First-principles data

According to HSEsol, cubic K2LiAlH6 ((001) biaxial strain, ε = -0.8%) has a calculated minimum direct energy gap of 3.887 eV.